Calculations on a tantalum substitutional on nickel in wolframite-type MoNiO4 (P2/c) (substitution level 1/4) with TM (remark: not the ground state; doubtful) yield a total spin moment per cell of 3 μ_B and a largest on-site spin moment of 1.450 μ_B.